Simulation summary

Q: What does HSE06 give for marcasite osmium dinitride?
A: The electronic DOS in a window of about ±0.2 eV centered on the Fermi energy is 0.131 states/eV per atom.

Q: What does PBEsol give for cubic beryllium sulfide (No. 225)?
A: The computed energy band gap is 0.94 eV.
When BeS (F-43m) is measured, the band gap is 5.5 eV.

Q: What does HSE06 give for tetragonal lutetium scandium indium nitride (LuSc$_2$InN) (No. 123) (remark: doubtful: it includes the strain energy of another functional's geometry)?
A: The E$_{form}$ is -1.16 eV/atom.

Task: estimate the GW (G0W0 from r2SCAN) result for GeSiO4 (I41md) (+2% uniaxial strain along [110], other dimensions held).
Answer: computed energy band gap 5.83 eV

Q: What does PET-OMat-S+D3(BJ) (machine-learned potential) give for trigonal ZrSn$_2$S$_4$Se$_2$ (No. 156) (at 3 GPa) (remark: without LO-TO splitting)?
A: The highest optical phonon frequency at Γ is 356 1/cm.

Task: estimate the MACE-MPA-0 (machine-learned potential) result for rhombohedral Al$_3$BN$_4$ (No. 160).
Answer: volume per atom 9.5 Å³/atom

Task: estimate the r2SCAN result for orthorhombic Hg$_3$ZnS$_2$Te$_2$ (No. 25) (-1.2% biaxial strain in the (001) plane).
Answer: strain-induced change in total energy 1.246 meV per atom and average in-plane stress (tensile positive) -0.583 GPa

Task: estimate the LDA result for monoclinic BiSAt (No. 11) (+4.5% uniaxial strain along [100]).
Answer: minimum optical phonon frequency ω$_{min}$ at the Γ point (imaginary modes negative) 33.87 1/cm

Q: What does HSE06 give for orthorhombic silicon disulfide (No. 72)?
A: The computed energy band gap is 3.30 eV.

Q: What does r2SCAN give for Y3AuZn2 (P-3m1)?
A: The cell parameter a is 5.047 angstrom, the lattice constant c is 6.194 angstrom, the volumetric mass density is 7.224 g/cm³ and the mean nearest-neighbour distance is 3.037 angstrom.

Task: estimate the vdW-DF-cx result for cubic Ir-Ag compound IrAg$_3$ (No. 221).
Answer: volume per atom 16.1 Å³/atom

Q: What does WC give for monoclinic BaSrLa$_2$Au$_4$Sn$_4$ (No. 12)?
A: The volume per atom is 27.2 Å³/atom.